DFT results

crystal; system; functional; remark; log10(net TOF / s⁻¹) at 150 °C, without competing reactions; log10(net TOF / s⁻¹) at 250 °C, without competing reactions; log10(net TOF / s⁻¹) at 350 °C, without competing reactions
amorphous SiO2 with 4.1 OH/nm²; "reaction O-H* + Hf(OtBu)4 → O-Hf(OtBu)3* + tBuOH (Hf(OtBu)4 = tetrakis(tert-butoxo)hafnium) at a full inhibitor layer of butylphosphonic acid (bound by BuPO3H2 + OH* → PC4H10O3* + H2O; 3.4 per nm²), 1.45 nm² supercell, gas pressure 10 Pa"; transition-state theory on r2SCAN+rVV10; "not checked against measurements; crowded by its periodic images; from a constrained structure, not a true saddle; one patch of a glass that a learned potential made; other bonds change too; the final products' energy is unknown; the slab has a lower form; with estimated vibrations"; -77.7; -64.5; -55.4